* MnLaC [P4_2/nnm]: r²SCAN crystal density 5.93 g cm⁻³, energy relative to competing phases 54 meV/atom, cohesive energy per atom 5.10 eV per atom, DOS(EF) 0.40 per eV per atom